DFT results

When CF3COOH on fluorinated monoclinic HfO2(-111) with 18.3 F/nm² (coverage 0.76 per nm², intact) is calculated with r2SCAN+rVV10 (remark: the surface is metastable, as it has a lower form; a bond of the surface opens), the adsorption-induced deformation energy of the surface is 0.65 eV, the E_def(adsorbate) is 0.16 eV, the interaction energy of the strained adsorbate and surface in the distortion/interaction analysis is -2.05 eV and the Ec^nl contribution to E_ads is -0.34 eV.
When the gas-phase reaction Sn(iPr)(NMe2)3 + H2O → Sn(iPr)(NMe2)2(OH) + HNMe2 is calculated with CCSD(T)//PBE0-D3(BJ) (remark: not checked against measurements; the reactants first form a complex; the barrier from the reactants' complex may be much higher), the Δ‡H (one step, 298 K, from separated reactants) is 2.7 kJ/mol.
When a surface Al atom (bonded to 6 Ru and 4 Al, and to Ru of the adsorbate; level with the adsorbate-free surface's top heavy atom; one of 2 alike) beside reacted Ru(EtCp)2 (split into C14H17Ru (on Al and Ru) and H (on Ru)) on bare (110) face of RuAl (coverage 1.00 per nm²) is calculated with r2SCAN ΔSCF on r2SCAN+rVV10 geometries (remark: its lab check passed, but had no case like this; its calibration, in a metal, may not carry over; other products may be lower), the BE(Al 2p3/2) relative to the Fermi edge with single-line experimental calibration is 72.06 eV.
We ran r2SCAN+rVV10 on the reaction Mg(NH3)* + 2 Cl* → Mg vacancy + MgCl2(NH3)(g) at a top Mg atom (originally bonded to 5 Cl) on MgCl2(10-14) (1.56 nm² cell) (remark: not checked against measurements) and found that its energy cost of releasing the etch product from the surface into the gas phase is 3.22 eV.
When an O atom (bonded to H and C) of intact adsorbed HCOOH on Si(100)-p(2×2) (clean, buckled dimers) (coverage 0.85 per nm²) is calculated with r2SCAN on r2SCAN+rVV10 geometries (remark: at best metastable, as a reacted form is lower), the O Bader charge (ground state) is -1.20 e, the Bader charge of O with the core hole (hole charge included) is -0.73 e and the increase in the adsorbate's Bader electron population with the core hole (an overestimate of the charge transfer) is 0.37.
When CH3CH2CH3* → CH3CH2CH2* + H* on Ru(10-11) is calculated with harmonic transition-state theory on rev-vdW-DF2 (remark: this method missed its lab check on barriers), the log10 of the forward rate constant in s⁻¹ at 200 °C is 7.6, the log10 of the forward rate constant in s⁻¹ at 300 °C is 8.3, the log10 of the forward rate constant in s⁻¹ at 400 °C is 8.9, the log₁₀(k_−1/s⁻¹), reverse step, per site with θ = 1 for each reacting adsorbate, T = 300 °C is 3.7 and the log10 of the probability of reaction per surface impingement from the gas at 300 °C is -3.0.
We ran PBE0-D3(BJ) on the gas-phase reaction Ir(Me-amd)3 → Ir(Me-amd)2 + Me-amd (Me-amd: N,N'-dimethylacetamidinato) and found that its Ir-N bond length to the leaving ligand in the reactant is 2.061 Å, its total Wiberg-Mayer bond order to the dissociating ligand is 0.94, its QTAIM charge of the leaving ligand in the reactant is -0.43 e and its electronic dissociation energy to unrelaxed fragments is 531 kJ/mol.
When MoNF3* → MoNF2* + F* on the Mo/N-terminated β-Mo2N(001) surface is calculated with rev-vdW-DF2, the Mo-F separation at the saddle point for the dissociating bond is 3.48 Å, the imaginary frequency of the transition state (magnitude, rigid slab) is 114 1/cm, the Bader charge on the adsorbate in the transition state (net) is -1.70 e and the ZPVE correction to the forward barrier height is -0.02 eV.
We ran r2SCAN+rVV10//rev-vdW-DF2 on MoCl5 adsorbed on Mo(110) with an Cl precoverage of 5.3 nm⁻² (1.12 nm² cell) (remark: the same calculation in rev-vdW-DF2 missed its lab check on clean surfaces; the layer rearranges into a higher form than its reference, and a lower one may exist; it may split as it lands) and found that its energy of adsorption (negative = exothermic) is -5.12 eV.
We ran ωB97M-V//ωB97X-D3(BJ) on the gas-phase dissociation IrCp(CO)(CNMe)⁻ → Ir(CO)(CNMe) + Cp⁻ (CNMe: methyl isocyanide) (remark: not checked against measurements; the ion is at best metastable; a dipole-bound anion wouldn't show in this basis) and found that its dissociation energy D_0 is 1.80 eV.
When the reaction aniline → aniline* (which only swaps a proton with the surface) on a-TiO2 with an OH site density of 4.1 sites/nm² (1.46 nm² cell) is calculated with ωB97M-V//r2SCAN+rVV10 (remark: r2SCAN+rVV10 missed its lab check on barriers; one patch of a glass that a learned potential made; the saddle may be that of another motion; the step only swaps a proton, and leaves the molecule whole), the activation barrier relative to the adsorbed state is 1.32 eV and the transition-state energy relative to the separated reactants is -0.05 eV.
When the reaction N-H* + HfCp2Cl2 → N-Hf(C5H5)2Cl* + HCl (HfCp2Cl2 = dichlorobis(cyclopentadienyl)hafnium) on amorphous Si3N4 surface with 4.3 NH2 nm⁻² and 4.3 NH nm⁻² (1.16 nm² cell, gas at 10 Pa) is calculated with transition-state theory on optB88-vdW//r2SCAN+rVV10 (remark: not checked against measurements; its edge-sharing tetrahedra may be unusually reactive; one patch of a glass that a learned potential made; the adsorbed by-product has given its proton to another atom; the slab has a lower form), the Arrhenius activation energy of the gaseous product's desorption step, 250 °C is 1.16 eV and the decadic logarithm of the rate constant for release of the gaseous product from the surface in s⁻¹ at 250 °C is 5.4.